{"formula": "ordered BaZr0.5Hf0.5O3", "sg": "P4/mmm", "case": "P4/mmm starting geometry", "xc": "DFT-PBE", "lattice constant a [Å]": 4.218, "lattice constant c [Å]": 8.439, "density [g/cm³]": 7.082, "mean distance to the nearest neighbour [Å]": 2.278, "shortest distance from Zr to another atom [Å]": 2.109}
{"formula": "VNb2GeSi5", "sg": "I4mm", "case": "at a pressure of 3 GPa", "xc": "DFT-PBE", "density of states within about 0.2 eV of the Fermi level [states/eV per atom]": 0.345}